Relaxed structures from a DFT study of Ag on Zn's site next to Al on Zn's site in ZnO (P63mc)

They can include metastable forms, forms that only their symmetry keeps from distorting, and reference structures, such as a clean host or a free molecule. Many lattices were held, and may come from another functional. Learned potentials proposed many of the starting structures, and made any amorphous part.

A supercell with the defect (1 Ag, 1 Al, 70 O and 68 Zn atoms), relaxed in r2SCAN:
140
Lattice="0 11.2078 -5.2115 8.0885 -8.4059 -5.2115 -8.0885 -8.4059 -5.2115" pbc="T T T"
O -0.001 -9.352 -13.647
O -0.004 -3.721 -13.644
O 1.632 -6.531 -13.293
Zn -0.022 -7.49 -12.993
Zn -1.61 -4.675 -13.025
Zn 1.617 -4.63 -12.996
Zn -3.247 -1.874 -13.03
Zn 0.003 -1.857 -13.029
Zn 3.253 -1.865 -13.027
O -3.241 -7.466 -11.057
O -3.223 -1.889 -11.053
O 3.241 -1.869 -11.051
O -4.491 0.891 -11.088
O 1.594 0.926 -11.053
O -0.018 -13.043 -11.038
O -1.623 -10.275 -11.046
O 1.628 -10.286 -11.042
O -0.024 -7.499 -10.994
O 3.285 -7.494 -11.033
O -1.612 -4.678 -11.043
O 1.618 -4.625 -11.001
O -0.015 -1.835 -11.047
O 4.8 0.933 -11.045
O -1.694 1.034 -10.985
Zn 1.629 -6.537 -10.506
Zn -0.004 -14.933 -10.416
Zn 1.635 -12.168 -10.433
Zn -1.628 -12.133 -10.4
Zn 0.005 -9.364 -10.407
Zn -1.626 -6.543 -10.407
Zn -3.236 -3.752 -10.43
Zn -0.012 -3.714 -10.419
Zn 3.258 -3.733 -10.418
Zn -4.843 -0.933 -10.425
Zn -1.636 -0.928 -10.435
Zn 1.629 -0.941 -10.422
Zn 4.869 -0.931 -10.431
Ag -6.546 1.809 -10.354
Al -3.191 1.853 -10.434
Zn 0.03 1.895 -10.421
Zn 3.21 1.875 -10.424
Zn 6.442 1.866 -10.417
O -3.221 1.861 -8.639
O -3.228 -9.334 -8.462
O -4.834 -6.543 -8.453
O 1.627 -6.54 -8.491
O -3.238 -3.743 -8.453
O -4.843 -0.937 -8.451
O -1.623 -0.923 -8.461
O 0.004 1.878 -8.451
O -1.622 4.652 -8.462
O 1.62 4.675 -8.456
O 1.63 -12.153 -8.449
O -1.625 -12.124 -8.411
O -0.001 -9.357 -8.416
O 3.239 -9.347 -8.439
O -1.628 -6.548 -8.417
O 4.86 -6.534 -8.42
O -6.467 -3.739 -8.437
O -0.009 -3.73 -8.438
O 3.253 -3.733 -8.44
O 6.471 -3.749 -8.441
O 1.618 -0.932 -8.446
O 4.858 -0.935 -8.447
O 3.227 1.872 -8.444
O 6.469 1.865 -8.437
O -4.836 4.669 -8.445
O 4.856 4.667 -8.442
Zn 0.022 -7.468 -7.85
Zn 1.625 -4.678 -7.858
Zn -4.851 -10.269 -7.82
Zn -1.629 -10.261 -7.818
Zn 1.632 -10.288 -7.821
Zn 4.87 -10.265 -7.803
Zn -3.244 -7.482 -7.829
Zn 3.228 -7.473 -7.831
Zn -4.854 -4.682 -7.809
Zn -1.622 -4.67 -7.827
Zn 4.858 -4.669 -7.789
Zn -6.467 -1.866 -7.809
Zn -3.233 -1.883 -7.826
Zn -0.001 -1.863 -7.824
Zn 3.24 -1.866 -7.82
Zn 6.468 -1.88 -7.814
Zn -4.827 0.913 -7.802
Zn -1.602 0.936 -7.838
Zn 1.621 0.933 -7.815
Zn 4.849 0.935 -7.823
Zn -3.233 3.731 -7.828
Zn 0.009 3.75 -7.818
Zn 3.233 3.74 -7.822
Zn -1.606 6.532 -7.807
Zn 1.609 6.545 -7.819
O -0.263 9.178 -5.965
O 0.007 -7.465 -5.861
O -6.463 -7.247 -5.927
O 1.62 -4.667 -5.873
O -3.226 -1.871 -5.856
O -1.621 0.951 -5.883
O -3.239 3.699 -5.867
O -3.219 -7.654 -5.785
O 3.226 -7.468 -5.847
O 6.465 -7.469 -5.83
O -4.807 -4.669 -5.834
O -1.631 -4.703 -5.849
O 4.848 -4.668 -5.815
O -0.006 -1.869 -5.849
O 3.232 -1.865 -5.842
O 1.614 0.929 -5.841
O 0.01 3.741 -5.847
O 3.228 3.736 -5.843
O -1.644 6.475 -5.841
O 1.632 6.551 -5.84
Zn -1.604 -6.55 -5.22
Zn -4.848 -6.541 -5.204
Zn 1.621 -6.52 -5.223
Zn 4.847 -6.543 -5.212
Zn -3.213 -3.722 -5.197
Zn -0.004 -3.749 -5.25
Zn 3.223 -3.732 -5.214
Zn -4.843 -0.951 -5.202
Zn -1.621 -0.916 -5.239
Zn 1.613 -0.94 -5.213
Zn 4.851 -0.928 -5.23
Zn -3.223 1.856 -5.171
Zn -0.001 1.872 -5.226
Zn 3.232 1.869 -5.218
Zn -1.627 4.63 -5.201
Zn 1.62 4.679 -5.203
Zn -0.023 7.434 -5.204
O -0.002 -3.768 -3.282
O -1.633 -0.914 -3.275
O -0.015 1.874 -3.262
O -3.219 -3.731 -3.226
O 3.229 -3.732 -3.234
O 1.62 -0.946 -3.234
Zn -0.022 -1.885 -2.655
Zn -1.607 0.929 -2.592
Zn 1.606 0.934 -2.624
Zn 0.003 3.726 -2.589
